Calculations on alpha-Ga2O3 (+2.4% (0001) biaxial strain, out-of-plane dimension fixed) with HSE06@PBE yield a calculated Eg^dir of 4.004 eV. In the lab, unstrained Ga2O3 (α (corundum), R-3c) shows a smallest direct gap of 5.3 eV.

Calculations on AlGa2In3N6 (No. 156) with PET-MAD-S 1.6 (machine-learned potential) yield an E_f of -0.47 eV per atom.

Calculations on Al7Zn3Eu (No. 167) with PBE+U yield a maximum spin magnetic moment on a single atom of 6.710 μB.

With PET-OMAD-S (machine-learned potential), we obtain for Nb2VHfN4 (No. 10) (under biaxial strain of -1.6% in the (100) plane) an average volume per atom of 10.1 Å3/atom.